With ωB97M-V without VV10//ωB97X-D3(BJ), we obtain for gaseous AlMe2(NSi2H6) (name: (disilylamido)dimethylaluminium) a total dipole moment of 1.31 D.
Calculations on an ordered monolayer of the phosphonic acid C4H11O3P (R-PO(OH)2 → RPO3H* + H*, R = butyl, H* on a surface anion) on alpha-phase Al<sub>2</sub>O<sub>3</sub> with a clean exposed (0001) plane with rev-vdW-DF2 (remark: not checked against measurements; a small difference, which magnifies errors; at one density or more, protons moved, so the layer isn't quite the equation's product; at one density or more, includes a rearrangement of the surface) yield a ΔE<sub>rxn</sub> per additional molecule for a coverage change from 2.56 to 3.41 nm⁻² (exothermic if negative) of -1.6 eV and a ΔE<sub>rxn</sub> per additional molecule for a coverage change from 3.41 to 5.11 nm⁻² (exothermic if negative) of -3.3 eV.
With HSE06-D3//r2SCAN+rVV10, we obtain for OH on fluorinated cubic bixbyite Y<sub>2</sub>O<sub>3</sub>(111) with F_br at 3.1 nm⁻² (coverage 0.52 per nm², intact) (remark: not checked against measurements; the gap nearly closes, so it's sensitive to the cell and method; a bond of the surface opens) an energy of adsorption, negative when adsorption is favorable of -1.69 eV.
With HSE06 on r2SCAN geometries, we obtain for an Li atom inserted into amorphous ZnSnO<sub>3</sub> (charge +1, Fermi level at mid-gap, mean over cells' lowest sites) (remark: not checked against measurements; a learned potential made the glass) a solution energy relative to an isolated Li atom of -5.24 eV.
With r2SCAN+rVV10, we obtain for the reaction Ge2H6(g) → Ge2H5* + H* (dissociative adsorption) at neighbouring atoms of two dimers in one row (bare Ge and bare Ge) on clean Ge(001)-2×1 (2.56 nm² cell) a d(Ge-Ge) of the new bond, product of 2.43 Å and a H–Ge distance for the bond formed in the reaction, in the product of 1.55 Å.
Calculations on the transition state of the gas-phase abstraction Ir(MeCp)(cod) + OH → Ir(cyclo[C(CH2)CHCHCHCH])(cod) + H2O (doublet path; cod: 1,5-cyclooctadiene) with ωB97X-D3(BJ) yield an imaginary frequency ν‡ (absolute value) of 976 cm^-1, a Hirshfeld partial charge summed over the first reactant's atoms of 0.14 e and a total spin population on the atoms of the first reactant of 0.37.
With ωB97M-V//ωB97X-D3(BJ), we obtain for the reactant complex of the gas-phase oxidative addition Ru(CH2CHCHCH2)(CO)2 + HI → RuH(CH2CHCHCH2)I(CO)2 (singlet) (remark: not checked against measurements) a relative enthalpy at 298 K (vs. separated reactants) of -64.7 kJ/mol.
With r²SCAN, we obtain for an O atom (bonded to 1 In, 1 Ga and 1 Zn; 3.69 Å from the defect) at an O vacancy holding two H (charge +2; as one H on metal and a hydroxyl; the missing O was bonded to 2 In and 2 Zn; nearest metals Zn at 1.8 Å, In at 2.1 Å, In at 2.4 Å, Zn at 3.0 Å and Ga at 3.4 Å) in amorphous In-Ga-Zn-O (In:Ga:Zn = 1:1:2) (remark: not checked against measurements; a learned potential made the glass; without the cell's charged background, about 0.2 eV higher per unit of positive charge; with the core hole its sign may differ) an O 1s XPS binding energy shift (initial-state approximation) referenced to the mean of all O sites in the defect-free film of -0.48 eV and a ΔE<sub>B</sub>(O 1s, initial state) with respect to the same site in the defect-free cell of 0.29 eV.